With LDA, we obtain for LaAg2Zn (space group R-3m) an electronic DOS in a window of about ±0.2 eV centered on the Fermi energy of 0.682 states/eV per atom and a mean Fermi speed of 5.020 10⁵ m/s.
With LDA, we obtain for the (100) surface of CaMnRuGe2 (space group I-4m2) (8.0 Å film) an electronic DOS in a window of about ±0.2 eV centered on the Fermi energy of 0.683 states/eV per atom, a spin polarisation in the vicinity of the Fermi level of -18.31 % and a largest atomic spin magnetic moment of 3.077 μB.
With PBEsol, we obtain for the (001) Cu4YP2 surface (space group P4_2/mnm) (3.7 Å thick) an electronic DOS in a window of about ±0.2 eV centered on the Fermi energy of 0.464 states/eV per atom.
With PBEsol, we obtain for the (001) CoNbGe surface (space group Pnma) (14.2 Å thick) an electronic DOS in a window of about ±0.2 eV centered on the Fermi energy of 0.855 states/eV per atom.
Calculations on the (110) IrZrHf2N surface (space group Cmcm) (12.4 Å thick) with HSE06 yield an electronic DOS in a window of about ±0.2 eV centered on the Fermi energy of 0.437 states/eV per atom.
Calculations on the (001) surface of MgScGa (space group Pnma) (12.5 Å film) with r2SCAN yield an electronic DOS in a window of about ±0.2 eV centered on the Fermi energy of 0.798 states/eV per atom.
Calculations on Ti3GeC (space group Cmcm) with HSEsol yield an electronic DOS in a window of about ±0.2 eV centered on the Fermi energy of 0.468 states/eV per atom.
Calculations on the (101) GaZn4Pt5 surface (space group P4/mmm) (8.4 Å thick) with PBEsol (remark: doubtful: the cells may differ in a second way, such as a distortion that only some of them made, so their differences needn't come from the stated change) yield an electronic DOS in a window of about ±0.2 eV centered on the Fermi energy of 0.287 states/eV per atom.
Calculations on the (11-20) BiSnPt2 surface (space group P-6m2) (10.6 Å thick) with AM05 (remark: doubtful) yield an electronic DOS in a window of about ±0.2 eV centered on the Fermi energy of 0.459 states/eV per atom.
Calculations on the (110) Pb3Li8 surface (space group C2/m) (12.1 Å thick) with PBEsol yield an electronic DOS in a window of about ±0.2 eV centered on the Fermi energy of 0.276 states/eV per atom.
Calculations on the (100) SnCoHf2 surface (space group P2_1/m) (16.3 Å thick) with r2SCAN+rVV10 yield an electronic DOS in a window of about ±0.2 eV centered on the Fermi energy of 0.692 states/eV per atom.
With HSE12s, we obtain for the (100) SnY5S4 surface (space group I4/m) (13.3 Å thick) (remark: doubtful) an electronic DOS in a window of about ±0.2 eV centered on the Fermi energy of 0.422 states/eV per atom.